Simulation summary

With PBEsol, we obtain for La3Bi2S (P-3m1, trigonal) a bulk modulus of 62 GPa.
Calculations on Ir2Si (Fm-3m) with PBEsol yield a bulk modulus of 277 GPa.
With MACE-MPA-0 (machine-learned potential), we obtain for Zr5TiN6 (P-6) a bulk modulus of 215 GPa.
Calculations on Y6In2NO (Fm-3m) with HSE06 yield a bulk modulus of 89 GPa.
With PBEsol, we obtain for Nb4Ru4C3N (I4mm, tetragonal) a bulk modulus of 301 GPa.
With PET-OMat-S (machine-learned potential), we obtain for RhCo (P2/m) a bulk modulus of 103 GPa.
Calculations on InGaSe2 (P4/mmm, tetragonal) with r2SCAN yield a bulk modulus of 60 GPa.
With PBEsol, we obtain for Sc2Cu2Zn3 (C2/m, monoclinic) a bulk modulus of 102 GPa.
Calculations on Hf2ZrSiC4 (P3m1, trigonal) with PET-OMat-S (machine-learned potential) yield a bulk modulus of 152 GPa.
Calculations on Cd5SSeTe3 (Cm, monoclinic) with PBEsol yield a bulk modulus of 46 GPa.
With HISS, we obtain for MgSc3S (Pm-3m, cubic) a bulk modulus of 76 GPa.
Calculations on Rh4CuNiAl6 (C2/m, monoclinic) with PET-OMat-S (machine-learned potential) yield a bulk modulus of 167 GPa.
With SevenNet-0 (machine-learned potential), we obtain for Ca2Mg3Au2Ga (Cm) a bulk modulus of 47 GPa.
With PET-OMAD-S (machine-learned potential), we obtain for Hf4MoGe3 (I4/mcm) a bulk modulus of 144 GPa.
Calculations on Zr3PdHg4 (I4/mmm, tetragonal) with MACE-MPA-0 (machine-learned potential) yield a bulk modulus of 88 GPa.
With MACE-MPA-0 (machine-learned potential), we obtain for CaSc4Ni5 (P4/mmm) a bulk modulus of 92 GPa.
Calculations on Ca2Cu3AlGe4 (P-4m2, tetragonal) with HSE06 yield a bulk modulus of 78 GPa.
Calculations on Tl5BiSe4 (C2/m, monoclinic) with PET-OMat-S (machine-learned potential) yield a bulk modulus of 12 GPa.
With MACE-MPA-0 (machine-learned potential), we obtain for Pt3Ni5 (P4/mmm, tetragonal) a bulk modulus of 219 GPa.
With PBEsol, we obtain for Al4P2AsSb (P3m1, trigonal) a bulk modulus of 72 GPa.
With PBEsol, we obtain for Ti7Co6 (R-3m, rhombohedral) a bulk modulus of 184 GPa.
Calculations on TiIrSi (P-6m2, hexagonal) with HSE06 yield a bulk modulus of 234 GPa.
Calculations on La2Pd2SiGe3 (Amm2, orthorhombic) with PET-OMat-S (machine-learned potential) yield a bulk modulus of 89 GPa.
Calculations on Hg2Zn3Se2STe2 (Cm, monoclinic) with Stillinger-Weber (force field) yield a bulk modulus of 66 GPa.
With PET-OMat-S (machine-learned potential), we obtain for Cd3Al2GaAs3Se3 (Cm, monoclinic) a bulk modulus of 52 GPa.
Calculations on SrPd2P4 (I4/mmm, tetragonal) with PBEsol yield a bulk modulus of 105 GPa.
Calculations on Sr3Zn11 (Immm, orthorhombic) with MACE-MPA-0 (machine-learned potential) yield a bulk modulus of 43 GPa.
Calculations on Fe2Ga3 (P-3m1, trigonal) with PBEsol yield a bulk modulus of 123 GPa.
Calculations on WRh2 (I4_1/amd, tetragonal) with PET-MAD-S 1.6 (machine-learned potential) yield a bulk modulus of 261 GPa.
With PET-MAD-S 1.6 (machine-learned potential), we obtain for In2Al2GaP3S3 (Pmm2, orthorhombic) a bulk modulus of 49 GPa.
Calculations on MnFeB8 (P2/m) with SevenNet-0 (machine-learned potential) yield a bulk modulus of 239 GPa.
Calculations on Pd3Au5 (Cmmm, orthorhombic) with EAM (force field) yield a bulk modulus of 175 GPa.